## LaMgAlO<sub>4</sub> (I4mm)
r²SCAN results
magnetic moment per atom: 0.0 Bohr magnetons per atom